First-principles data

## Ca2Si2AsP2Br3 (Cm)
PBE0 results
remark: doubtful: it includes the strain energy of another functional's geometry
enthalpy of mixing ΔH_mix from the Cm end members Ca₂Si₂As₃Br₃ and Ca₂Si₂P₃Br₃: -1.398 meV per atom

## monoclinic Ca₂Si₂As₂PBr₃ (Cm)
GGA-PBEsol results
remark: doubtful: the cell and its end members may not have kept one structure
enthalpy of mixing ΔH_mix from the Cm end members Ca₂Si₂As₃Br₃ and Ca₂Si₂P₃Br₃: 0.571 meV per atom